According to GGA-PBEsol, tetragonal AlAs4In5P2 (space group P4mm) (under uniaxial strain of -1% in the [110] direction) has a strain averaged over the two transverse directions of 0.245 %.
At the r²SCAN level, tetragonal CrHfN (space group P4/nmm) (under uniaxial strain of +1% in the [001] direction) shows a strain averaged over the two transverse directions of -0.195 %.
At the r²SCAN level, FeZnPb2O6 (space group R3) (-1.5% uniaxial strain along [0001]) shows a strain averaged over the two transverse directions of 0.413 %.
At the GGA-PBEsol level, MnFe4Co4Ni (space group P4mm) (+1.5% uniaxial strain along [110]) shows a strain averaged over the two transverse directions of -0.561 %.
According to r²SCAN, tetragonal tantalum monophosphide (TaP) (space group I4_1md) (under uniaxial strain of -0.8% in the [110] direction) has a strain averaged over the two transverse directions of 0.197 %.
According to r²SCAN, trigonal AsIn6P3Sb2 (space group P3m1) (under uniaxial strain of -1% in the [0001] direction) has a strain averaged over the two transverse directions of 0.236 %.
At the r²SCAN level, Ru2NiAl2 (space group I4mm) (+2.4% uniaxial strain along [001]) shows a strain averaged over the two transverse directions of -0.870 %.
At the r²SCAN level, trigonal CV2 (space group P-3m1) (under uniaxial strain of +1.2% in the [0001] direction) shows a strain averaged over the two transverse directions of -0.202 %.
According to GGA-PBEsol, tetragonal FeHfNi6 (space group P4/mmm) (under uniaxial strain of +2% in the [001] direction) has a strain averaged over the two transverse directions of -0.715 %.
According to r²SCAN, hexagonal AlFeGaTa6 (space group P-6) (under uniaxial strain of +1% in the [0001] direction) has a strain averaged over the two transverse directions of -0.366 %.
At the r²SCAN level, rhombohedral P2ScZr (space group R-3m) (under uniaxial strain of +2.4% in the [0001] direction) shows a strain averaged over the two transverse directions of -0.685 %.
At the GGA-PBEsol level, trigonal Al4As3Ga2N3 (space group P3m1) (under uniaxial strain of +0.8% in the [1-100] direction) shows a strain averaged over the two transverse directions of -0.235 %.
At the r²SCAN level, Pd6BiAs (space group R-3m) (+0.75% uniaxial strain along [0001]) shows a strain averaged over the two transverse directions of -0.235 %.
At the HSE level, BaCaAg2As2 (space group P-3m1) (+0.75% uniaxial strain along [11-20]) shows a strain averaged over the two transverse directions of -0.209 %.
According to GGA-PBEsol, Ni2CuSe6 (space group C2/m) (+2% uniaxial strain along [010]) (remark: doubtful: the k-mesh, or the interpolation on it, may be too coarse) has a strain averaged over the two transverse directions of -0.797 %.
According to HSE, trigonal BrCa2H3 (space group P-3m1) (under uniaxial strain of -0.8% in the [0001] direction) has a strain averaged over the two transverse directions of 0.113 %.